Simulation summary

a-Al<sub>2</sub>O<sub>3</sub> with an areal fluorine density of 7.2×10¹⁴ cm⁻², reaction Al(CH3)2* + F* + CH4(g) → Al(CH3)3* + HF(g) at a top Al atom (originally bonded to 2 O and 2 F), 1.11 nm² cell
functional: RPBE//r²SCAN+rVV10
remark: not checked against measurements; a state may be metastable; one patch of a glass that a learned potential made; the surface is metastable, as it has a lower form
ΔE of ligand uptake: 3.35 eV